DFT results

Calculations on SiCl₃CH₃ adsorbed on Ru/Si-terminated CsCl-type RuSi(110) with detailed balance with unit sticking on rev-vdW-DF2 (remark: this method missed its lab check on binding energies) yield a log10 k_des(200 °C) in s⁻¹ of 11.7, a log10 k_des(300 °C) in s⁻¹ of 12.4 and a log10 k_des(400 °C) in s⁻¹ of 12.8.
Calculations on the reaction NH3* → NH2* + H* on Mo(110) precovered with 2.7 CH2CHCH2 per nm² (1.12 nm² cell) with rev-vdW-DF2 (remark: not checked against measurements) yield a ΔE_rxn (species adsorbed separately) of -0.96 eV.
With HSE06-D3(BJ)//r2SCAN+rVV10, we obtain for the reaction F* + H* → HF(g) (recombinative desorption) at an atom of a step's edge and a top atom bonded to it (Si-F and C-H) on otherwise H-passivated 4H-SiC(0001̄) surface with bilayer-high steps (2.62 nm² cell) (remark: not checked against measurements) a net reaction energy to the desorbed, separated products of 4.34 eV, an energy change of reaction up to the adsorbed products of 4.02 eV and a desorption energy of the volatile product of 0.32 eV.
Calculations on HCHO* → CH₂* + O* on the Si-terminated TaSi₂(101̄2) surface with RPBE//rev-vdW-DF2 (remark: not checked against measurements; the surface itself rearranges) yield a ΔE_rxn (species adsorbed separately) of -1.21 eV.